1. clean rutile SnO₂(110), ordered monolayer of the thiol C11H22S (R-SH → RS* + H*, R = undec-10-enyl, H* on a surface anion), 4.66 molecules/nm², 2 per cell: BEEF-vdW on rev-vdW-DF2 geometries (remark: this kind of calculation missed its lab check; sensitive to the slab's thickness; such changes were mostly too negative; may be far off, as the layer closes the slab's gap) change in work function on coating (the step in the vacuum level, with no band bending) -2.20 eV